{"formula": "(1 0 0)-oriented Zn7Ir3 surface", "sg": "C2/m, #12", "case": "13.3 Å film", "xc": "DFT-r2SCAN", "mean distance to the nearest neighbour [Å]": 2.556, "distance between the film's outermost nuclei [Å]": 12.19, "shortest distance between two atoms [Å]": 2.443}
{"formula": "lanarkite-type dilead molybdate", "case": "F(O) center (site 3 of 4), 1 in 20", "xc": "DFT (LDA)", "net spin moment of the cell [μB]": 1}
{"formula": "Nb2ZrCN2", "sg": "P-3m1, #164", "xc": "PET-OMat-S (machine-learned potential)", "formation energy [eV per atom]": -1.12}
{"formula": "W3ReS2Se6", "sg": "Pm", "case": "neutral W vacancy (site 1 of 3), 24-atom cell", "xc": "HISS", "density of states within about 0.4 eV of the Fermi level [states/eV per atom]": 0.316}
{"formula": "ordered Cd0.75Hg0.25S", "sg": "P1, #1", "case": "Bi(S) center (site 8 of 8), 1 in 16", "xc": "HSE12", "computed widest gap near the Fermi level [eV]": 0.211, "computed gap between filled and empty levels [eV]": 0.000}
{"formula": "(1 0 0)-oriented GaCu2BaS4 surface", "sg": "I-42m, #121", "case": "9.5 Å film", "xc": "DFT-PBEsol", "remark": "doubtful: the cell's symmetry or starting geometry may have kept it from a lower structure", "density of states within about 0.2 eV of the Fermi level [states/eV per atom]": 0.632}
{"formula": "Si2CGe", "sg": "Pmc21, #26", "case": "neutral Vac(Si) center (site 2 of 4), 32-atom cell, from the pure elements", "xc": "DFT-r2SCAN", "formation energy [eV]": 1.76}
{"formula": "(10-10)-oriented AlPtU surface", "sg": "P-62m, #189", "case": "5.9 Å film", "xc": "DFT-PBEsol", "density of states within about 0.2 eV of the Fermi level [states/eV per atom]": 2.578, "spin polarisation near the Fermi level [%]": 65.01, "largest spin moment on one atom [μB]": 2.301}
{"formula": "(1 0 0)-oriented GaAu2BaGe surface", "sg": "P4/nmm, #129", "case": "6.9 Å film", "xc": "DFT-HSE06", "remark": "doubtful: it includes the strain energy of another functional's geometry", "surface energy [J/m²]": 0.73}
{"formula": "Pt2NiFe2V", "sg": "I4mm, #107", "xc": "DFT-PBEsol", "formation energy [eV per atom]": -0.27}
{"formula": "TaBiBa2O6", "sg": "R-3, #148", "case": "C(O) center, 1 in 18", "xc": "DFT-HSE06", "lattice constant a [Å]": 6.059, "lattice constant c [Å]": 15.04, "mean distance from the doped site to its nearest neighbour [Å]": 2.310, "change in volume per atom [%]": 2.165}
{"formula": "Co3Ti", "case": "(0001) surface slab, about 8 Å thick, with Ta for the outermost Ti", "xc": "DFT (LDA)", "net magnetic moment [μB per atom]": 0.64}